Simulation summary

Q: What does ωB97M-V//r2SCAN+rVV10 give for the reaction NH3(g) + CH3* → NH2* + CH4(g) (exchange with a surface group; the molecule's H atom bonds to the surface group's C atom, and the rest of the molecule stays on the surface) at a surface Ga atom on otherwise clean (10-10)-oriented In0.25Ga0.75N surface (next to an H-covered N atom, in-plane cell area 1.39 nm²) (remark: not checked against measurements; a higher saddle may lie on the way; one random arrangement of the alloy; the barrier may be largely the molecule's release from another site; the saddle covers only a later part of the step; the saddle covers only part of the step)?
A: The Ea,rev (from adsorbed products) is 0.81 eV.

Task: estimate the rev-vdW-DF2//r2SCAN+rVV10 result for the reaction O-H* + SiMe3(NEt2) → O-SiMe3* + HNEt2 (first ligand exchange) on amorphous SiO2 surface bearing 4.1 OH groups per nm² (1.45 nm² slab cell) (remark: r2SCAN+rVV10 missed its lab check on barriers; a higher saddle may lie on the way; one patch of a glass that a learned potential made; the reference surface relaxed to a lower form; the saddle covers only a later part of the step; the saddle covers only part of the step).
Answer: Ea,rev (from adsorbed products) 0.86 eV

Q: What does HSE06-D3(BJ)//r2SCAN+rVV10 give for the reaction Hf(NMe2)4 → Hf(NMe2)3* + NMe2* (dissociative adsorption) on bare monoclinic HfO2(-111) (1.31 nm² cell) (remark: r2SCAN+rVV10 missed its lab check on barriers; a higher saddle may lie on the way; other bonds change too; the saddle covers only a later part of the step; the saddle covers only part of the step)?
A: The energy barrier of the reverse step is 0.38 eV.

Q: What does RPBE give for a Si dangling bond back-bonded to two O and one Ge near the SiO2/Ge(001) interface (1.1 Å into the amorphous SiO2 from interface 2, total charge 0, reaction: Si• + NH3 → Si-NH2 + H) (remark: one path at one site in one model; the bonds that change differ from those named; the released atom ends up bonded, not free; the products have a lower arrangement; not checked against measurements)?
A: The ETS − EFS is 0.19 eV.

Task: estimate the HSE06 result for regular Si–O bond, near-interface, SiO2 on Al0.25Ga0.75N polar faces (1.6 Å into the amorphous SiO2 from interface 1, the metal face, (0001), of Al0.25Ga0.75N against SiO2, total charge 0, reaction: Si-O + H2O → Si-OH + H-O) (remark: one path at one site in one model; may include a change elsewhere in the stack; not checked against measurements).
Answer: ETS − EFS 3.06 eV

Q: What does RPBE//r2SCAN+rVV10 give for the reaction NH3(g) + H* → NH2* + H2(g) (exchange with a surface group; the molecule's H atom bonds to the surface group's H atom, and the rest of the molecule stays on the surface) at a surface In atom on otherwise clean (11-20)-oriented InN surface (1.40 nm² slab cell) (remark: not checked against measurements; a higher saddle may lie on the way; a lower path may exist; the barrier may be largely the molecule's release from another site; the saddle covers only a later part of the step; the saddle covers only part of the step)?
A: The Ea,rev (from adsorbed products) is 0.05 eV.

Task: estimate the rev-vdW-DF2//r2SCAN+rVV10 result for the reaction Ti(OiPr)4 → Ti(OiPr)3* + OiPr* (dissociative adsorption) on bare (101) surface of anatase TiO2 (1.16 nm² slab cell) (remark: r2SCAN+rVV10 missed its lab check on barriers; a higher saddle may lie on the way; crowded by its periodic images; the saddle covers only a later part of the step; the saddle covers only part of the step).
Answer: energy barrier of the reverse step 0.22 eV

Task: estimate the HISS result for a threefold-coordinated Ga atom with one dangling bond and three N neighbours, near the interface between Si3N4 and the polar faces of Al0.25Ga0.75N (0.6 Å into the Al0.25Ga0.75N from interface 1, the metal face, (0001), of Al0.25Ga0.75N against Si3N4, total charge 0, reaction: Ga-H → bare Ga + H on a nearby anion) (remark: one path at one site in one model; a route with other bond changes is lower; the products have a lower arrangement; not checked against measurements).
Answer: ETS − EFS 0.94 eV

Q: What does HSE06-D3(BJ)//r2SCAN+rVV10 give for the etch step *Zr + *OH + HBr(g) → *Zr-Br + H2O(g) (HBr turning OH into H2O; once the site has reacted with 1 HBr) on bare (001) surface of monoclinic ZrO2 (periodic slab with a lateral area of 1.07 nm²) (remark: not checked against measurements; a lower path may exist; other bonds change too; the barrier may be largely the molecule's release from another site; the path doesn't form the gaseous product; the surface is metastable, as it has a lower form)?
A: The Ea,rev (from adsorbed products) is 1.79 eV and the overall energy barrier (largest increase from any state to a subsequent one, including desorption) is 1.34 eV.

Task: estimate the r2SCAN result for a Si dangling bond (backed by three Si) near the interface of Al2O3 on Si(001) (0.9 Å into the Si from interface 1, the upper (001) face of Si against Al2O3, total charge -1, reaction: Si-H + H in a bond of the channel → bare Si + H2) (remark: one path at one site in one model; the bonds that change differ from those named; the products have a lower arrangement; the same calculation in HSE06 missed its lab check).
Answer: ETS − EFS 1.01 eV and EFS − EIS 0.96 eV

Q: What does RPBE//r2SCAN+rVV10 give for the etch step *PH2 + *PH → *P + PH3(g) (PH3 forming from PH2 and a neighbouring PH; once the site has reacted with 3 HBr) on GaP(110) (clean surface) (periodic slab with a lateral area of 1.25 nm²) (remark: not checked against measurements; the initial surface may have a lower form; the product's form varies between like surfaces)?
A: The Ea,rev (from adsorbed products) is 0.84 eV.

Q: What does rev-vdW-DF2//r2SCAN+rVV10 give for the etch step (*Ge)2GeBr2 + HCl(g) → (*Ge)GeBr2Cl + *GeH (HCl breaking the Ge-Ge back bond; once the site has reacted with 1 Br2) on Ge(111) whose top-layer Ge atoms each carry one Br (lateral cell area of 1.25 nm²) (remark: r2SCAN+rVV10 missed its lab check on barriers; a barrierless path may exist; a higher saddle may lie on the way; an adsorbed atom starts beneath the surface; includes the strain of a crowded layer; other bonds change too; the path was followed in a higher electronic state; the saddle covers only a later part of the step; the saddle covers only part of the step)?
A: The Eb,rev is 0.61 eV.